First-principles data

r2SCAN run on amorphous In-Zn oxide (In:Zn = 1:2), Zn atom (bonded to 4 O; 3.44 Å from the defect) at an O vacancy with one H 2.9 Å away (charge -1; as H on metal; the missing O was bonded to 4 Zn; the metals nearest to the vacant site are Zn at 1.5 Å, Zn at 1.6 Å, Zn at 1.8 Å, Zn at 2.3 Å and Zn at 3.2 Å) (remark: such values missed their lab check; a learned potential made the glass; it may ionize in a larger cell; metals trap two of the electrons, and in HSE06 such forms are almost never as stable as charge +1) finished: ⁶⁷Zn quadrupolar coupling constant C_Q = -6.2 MHz, asymmetry parameter η of the electric field gradient tensor = 0.73
harmonic transition-state theory on RPBE//rev-vdW-DF2 run on reaction Mo((CH3)3CN)2(N(CH3)2)2* → Mo((CH3)3CN)2(N(CH3)2)* + N(CH3)2* on Mo(321) precovered with 3.0 N(CH3)2 per nm², A = 1.67 nm² (remark: any barrier to entering the layer is left out; may be too fast, as any rise to the separated fragments isn't counted) finished: common logarithm of the reaction probability per surface collision from the gas phase at 300 °C, layer blocking not included = -71.1
HSE06 on r2SCAN+rVV10 geometries run on a free-standing (100) film of 6 cation layers cut from polar orthorhombic (Pca21) ZrO2, polar axis c, with 1 HCl taken up on each face per 26 Å² cell (remark: not checked against measurements; the bare film is only metastable) finished: ΔE_ads per HCl vs. the bare slab (exothermic if negative) = -1.356 eV
PBEsol on HSE06 geometries run on corundum (aluminum oxide), (Hf_Al–Mg_Al) defect complex, charge +1, spin 1/2, about C1 symmetry, nucleus: Al with 6 O at 1.85 to 1.95 Å, 3.28 Å from the atom with the most spin (remark: the sign means little, as η is near 1) finished: e²qQ/h of ²⁷Al = 1.68 MHz
harmonic transition-state theory on RPBE//rev-vdW-DF2 run on bond-breaking step CHCHCHCC* → CHCHCH* + C2* on η2-CuAl(001) (b < c < a) terminated in Al/Cu (remark: the surface itself rearranges) finished: lg(k_fwd/s⁻¹) at 200 °C = 3.5, lg(k_fwd/s⁻¹) at 300 °C = 5.2, lg(k_fwd/s⁻¹) at 400 °C = 6.5, 300 °C reverse rate constant per site at unit coverages, log10(k/s⁻¹) = 5.3
HSE06 on r2SCAN+rVV10 geometries run on HfS2, P-3m1 phase, with 11.1% of Hf replaced by Ta (1.7 × 10^21 cm^-3), layered crystal in bulk form, neutral dopant superlattice, r2SCAN+rVV10 cell parameters of the undoped host, SOC excluded (remark: not checked against measurements; its carriers are neither clearly free nor bound) finished: average energy above E_V of the second-lowest majority-spin Ta d-derived level in the CB = 2.13 eV, E − E_V at the bottom of the second-lowest majority-spin Ta d conduction-band level = 2.13 eV, top of the second-lowest majority-spin Ta d level in the conduction band above the valence band edge = 2.13 eV, filling fraction of the second-lowest Ta d level in the conduction band for the majority spin = 0.0 %, Ta weight of the second-lowest majority-spin Ta d level in the CB = 48 %
HSE06 on r2SCAN geometries run on amorphous In-Ga-Zn-O (In:Ga:Zn = 2:3:1), Zn atom (bonded to 4 O; 2.84 Å from the defect) at an O vacancy holding one H (charge +1; as H on metal; the missing O was bonded to 1 In, 2 Ga and 1 Zn; nearest metals Ga at 1.8 Å, Zn at 2.2 Å, In at 2.4 Å, Ga at 3.1 Å and Zn at 3.5 Å) (remark: such values missed their lab check; a learned potential made the glass; includes a lasting rearrangement of the glass) finished: ⁶⁷Zn quadrupolar coupling constant C_Q = -23.3 MHz
dielectric-dependent r2SCAN hybrid on r2SCAN geometries run on GaAs (gallium arsenide) (F-43m, no. 216), Sn on Ga's site at the As core of the perfect 60° dislocation, Burgers vector 1/2⟨110⟩, line along ⟨110⟩, glide plane (111), core structure: glide set, with a 5/7 ring and a single period, one defect per 16.0 Å of line (remark: the same calculation in r2SCAN missed its lab check in Si; includes the potential of a charged line, which depends on the cell) finished: segregation energy to the dislocation for charge state +1, sign chosen so that positive means attraction = 0.28 eV